First-principles data

| Crystal | System | Functional | Remark | Result |
|---|---|---|---|---|
| non-crystalline Si3N4 with 4.3 surface NH2 and 4.3 surface NH per square nanometer | 1,2-ethanedithiol adsorbed, 1.16 nm² supercell | r2SCAN+rVV10 | one patch of a glass that a learned potential made; the slab has a lower form | μ_cell(after adsorption) − μ_cell(before adsorption), positive for the positive end outward -0.33 e Å; ΔE_ZPE of adsorption 0.03 eV; harmonic adsorption entropy at 250 °C and 1 bar -159 J/(mol K) |
| amorphous SiO2 with 4.1 OH/nm² | SiH4 adsorbed, 1.45 nm² supercell | r2SCAN+rVV10 | one patch of a glass that a learned potential made; the slab has a lower form | μ_cell(after adsorption) − μ_cell(before adsorption), positive for the positive end outward 0.02 e Å; ΔE_ZPE of adsorption 0.04 eV; harmonic adsorption entropy at 250 °C and 1 bar -110 J/(mol K) |
| amorphous HfO2 with 6.7 OH/nm² | tetrakis(dimethylamido)molybdenum adsorbed, 1.19 nm² supercell | r2SCAN+rVV10 | a structure isn't fully relaxed; one patch of a glass that a learned potential made | μ_cell(after adsorption) − μ_cell(before adsorption), positive for the positive end outward 0.22 e Å; ΔE_ZPE of adsorption 0.18 eV |
| bare Cu(111) | 1-octanethiol adsorbed, 1.48 nm² cell | r2SCAN+rVV10 | - | μ_cell(after adsorption) − μ_cell(before adsorption), positive for the positive end outward 0.73 e Å; work function change ΔΦ on adsorption -0.90 eV; ΔE_ZPE of adsorption -0.04 eV; harmonic adsorption entropy at 250 °C and 1 bar -211 J/(mol K) |